[Ru(C2H7NO)(H2O)4]³⁺(aq) + C2H7NO(aq) ⇌ [Ru(C2H7NO)2(H2O)2]³⁺(aq) + 2 H2O, ligand, in any protonation state: ethanolamine by r2SCAN-D4/SMD//B3LYP-D4 with no outer waters (remark: the same calculation in ωB97M-V/SMD missed its lab check; the method's mean absolute error on like measurements is 8.8 log units) -> log K for binding at 25 °C 14.3
zinc blende Al0.83Sc0.17N with Gd on 8.33% of the cation sites, stress-free, one quasi-random Al36Sc8Gd4N48 cell by r2SCAN meta-GGA (remark: the same calculation in HSE06 missed its lab check; 4f levels left out) -> calculated band gap (counting any defect levels) 3.31 eV
adsorbate-free Ru (0001) facet, C atom (bonded to 3 H and C; one of 2 alike) of intact adsorbed SiMe3(NEt2), coverage 0.99 per nm² by RPBE ΔSCF on r2SCAN+rVV10 geometries (remark: its lab check passed, but had no case like this; the hole is probably overscreened in this small cell; a charge-transfer final state, so the main line may lie higher) -> C 1s BE (vs. EF, one-point calibration to experiment) 285.38 eV
dissociation of adsorbed CH3CO into adsorbed CH3C and O on Mo(321) by RPBE//rev-vdW-DF2 (remark: not checked against measurements) -> reaction energy E_rxn, non-interacting separate adsorbates -1.25 eV
pristine p(2×2)-reconstructed Si(100) with buckled dimers, Cl atom (in ClH2Si; bonded to Si) of reacted SiH2Cl2 (split into ClH2Si (on Si) and Cl (on Si)), coverage 0.85 per nm² by HSE06 ΔSCF on r2SCAN+rVV10 geometries (remark: not checked against measurements; other products may be lower) -> chemical shift ΔEb of the chlorine 2p3/2 binding energy relative to chlorine bonded to silicon in SiH2Cl2 vapour -1.83 eV
amorphous InGaZnO4 of low density (5.53 g/cm³), 10 O atoms (those within 4 Å of the defect) at interstitial H (charge -1; as H on metal; nearest metals Zn at 1.6 Å, Zn at 1.7 Å, In at 2.3 Å, Ga at 3.3 Å and Zn at 3.5 Å) by r2SCAN meta-GGA (remark: not checked against measurements; a learned potential made the glass; usually not the lowest form at this charge; without the cell's charged background, about 0.2 eV higher per unit of positive charge) -> initial-state ⟨EB(defect) − EB(no defect)⟩ for the O 1s level of the same atoms -0.25 eV
corundum (Al2O3), interstitial iron, charge +3, spin 1/2, about Ci symmetry, nucleus: O with 4 Al at 1.85 to 1.97 Å, 3.27 Å from the atom with the most spin, mean of 2 alike by r2SCAN on HSE06 geometries -> quadrupolar coupling constant χ of oxygen-17 2.43 MHz, atomic spin population (Voronoi partitioning) 0.001 electrons
alpha-quartz SiO2, complex of carbon substituting for silicon and fluorine substituting for oxygen, charge 0, C1 symmetry by HSE06 at r2SCAN's lattice -> ⟨d(C–O)⟩ over 3 O neighbors of the defect C 1.356 angstrom, d(F–Si) at the defect 1.572 angstrom
cubic Al (Fm-3m), Ti_Al–P_Al defect pair, 108-site supercell, 2.57 Å apart, on lattice sites 2.82 Å apart, sharing 4 host neighbours by r2SCAN meta-GGA -> relaxation volume difference ΔΩ_rel (pair minus sum of isolated defects) 0.1 Å3, greatest distance moved by a host atom 0.05 angstrom, Bader charge on Ti 0.97 e, nearest Ti–Al separation 2.80 angstrom, displacement of Ti from the ideal lattice site 0.04 angstrom, Bader charge on P -1.80 e
a-Si3N4 with coverages of 4.3 nm⁻² for F and 4.3 nm⁻² for NH, etch step (*N)3SiF + H2O(g) → (*N)2SiF(OH) + *NH (H2O breaking the Si-N back bond), at the Si that starts bonded to F at 1.58, N at 1.73, N at 1.77 and N at 1.80 Å, whose 1.80 Å bond breaks, 1.16 nm² cell by r2SCAN+rVV10 (remark: its edge-sharing tetrahedra may be unusually reactive; one patch of a glass that a learned potential made; one site of one small amorphous model; the surface is metastable, as it has a lower form) -> newly formed Si–O bond distance in the product state 1.63 angstrom, newly formed N–H bond distance in the product state 1.02 angstrom
4H-SiC, complex of a carbon-on-silicon antisite and the silicon vacancy, 4H polytype, charge -2, spin 1, on the hexagonal site of Si and the quasi-cubic site of Si, about C1 symmetry, nucleus: C with 1 C at 1.57 Å and 2 Si at 1.89 Å, with the most spin by HSE06 hybrid DFT -> isotropic ¹³C hyperfine coupling constant 62.4 MHz, axial component b of the carbon-13 hyperfine tensor (A∥ = a + 2b) 32.3 MHz, atomic spin population (Voronoi partitioning) 0.720 electrons, s-projected spin magnetization within the atom's PAW sphere 0.030 electrons, integrated p spin density inside the atomic PAW sphere 0.366 electrons
W (Im-3m), Os on W's site at the 1/2⟨111⟩ edge dislocation, Burgers vector 1/2⟨111⟩, line along ⟨112⟩, glide plane (110), one defect per 7.7 Å of line by r2SCAN on PBEsol geometries (remark: this method missed its lab check) -> defect–dislocation binding energy, positive for attraction 1.18 eV